Calculated properties

1. t-Hf0.5Zr0.5O2 (112) slab in vacuum (P42/nmc, 6 cation layers), indexed on a 3.6 × 3.6 × 5.2 Å cell, Hf and Zr in alternate planes, bare: one-shot HSE06 on r2SCAN+rVV10 orbitals and geometries (remark: not checked against measurements) E_rel of the parent crystal (reference: bulk monoclinic P21/c) 125.9 meV per cation
2. t-HfO2 (112) slab in vacuum (P42/nmc, 8 cation layers), indexed on a 3.6 × 3.6 × 5.2 Å cell, with 1 H2O taken up on each face per 36 Å² cell: LDA on r2SCAN+rVV10 geometries (remark: not checked against measurements) E_rel of the parent crystal (reference: bulk monoclinic P21/c) 114.6 meV per cation
3. a free-standing (001) film of 6 cation layers cut from polar orthorhombic (Pca21) ZrO2, polar axis c, with 2 × (O replaced by NH) on each face per 27 Å² cell, faces named by its polarization as cut: LDA on r2SCAN+rVV10 geometries (remark: not checked against measurements) E_rel of the parent crystal (reference: bulk monoclinic P21/c) 40.1 meV per cation